Computed values

a Si dangling bond (backed by three C) near the interface of nitrided SiO2 on the polar faces of 4H-SiC, 0.7 Å into the 4H-SiC from interface 1, the Si face, (0001), of 4H-SiC against nitrided SiO2, total charge 0, reaction: Si-H + HCl → Si-Cl + H2
functional: r²SCAN+rVV10
remark: one path at one site in one model; not checked against measurements
Ea (forward): 1.08 eV

a Si dangling bond (backed by two Si and one O) near the interface of SiO2 on Si(001), 1.2 Å into the Si from interface 1, total charge +1, reaction: Si-H + H in a bond of the channel → bare Si + H2
functional: HISS
remark: one path at one site in one model; the reactants have a lower arrangement; the same calculation in HSE06 missed its lab check
Ea (forward): 1.31 eV
ΔE = E_final − E_initial: 0.48 eV